Computed values

At the LDA level, Ag2ZnSnS4 [I-42m] shows an atomic volume of 21.5 Å³/atom.